compound  symmetry  case  theory  remark  result
Al₃AuNb₂  P6₃/mmc, hexagonal  (112̄2) slab  r2SCAN+rVV10  -  surface energy 2.3 J/m2
O₇Si₂V₂  P1̄, triclinic  -  Boltzmann equation in the hybrid HSE06  without scattering by spins  ratio of the best direction's lattice thermal conductivity to the worst's at 300 K by the Boltzmann equation in HSE06 1.05; lattice thermal conductivity in its worst direction at 300 K by the Boltzmann equation in HSE06 6.20 W/(m K); mean lattice thermal conductivity in HSE06 at 300 K 6.4 W/(m K)
NbPt₃Ta₂  Pmma, orthorhombic  -  Meep, on r2SCAN  -  wire-grid extinction ratio at 365 nm 30.7 dB; wire-grid transmittance at 365 nm 65 %
C₂O₃Sc₆  C2/m, monoclinic  -  r²SCAN  -  phonon-limited resistivity at 300 K 23 μΩ cm
B₃Mo₅  I4/mcm, tetragonal  (105) slab  r²SCAN  -  surface energy 3.3 J/m2
Mg₂N₈Si₅  Cc, monoclinic  -  HSE  -  lattice thermal conductivity along a at 300 K by the Boltzmann equation in HSE06 11.49 W/(m K); lattice thermal conductivity along b at 300 K by the Boltzmann equation in HSE06 7.87 W/(m K); lattice thermal conductivity along c at 300 K by the Boltzmann equation in HSE06 13.55 W/(m K); free path beyond which half of the heat is carried at 300 K by the Boltzmann equation in HSE06 190.5 nm; mean lattice thermal conductivity with one isotope of each element at 300 K by the Boltzmann equation in HSE06 10.77 W/(m K); share of the heat-carrying phonons' scattering that is by four-phonon collisions at 300 K by the Boltzmann equation in HSE06 7.9 %
MoO₃Y  Pnma, orthorhombic  -  r2SCAN+U+rVV10, with HSE06's ε∞  -  static permittivity 18
NbAsO₅ (niobium oxide arsenate)  C2/c, monoclinic  -  HSE  -  calculated least direct gap 4.34 eV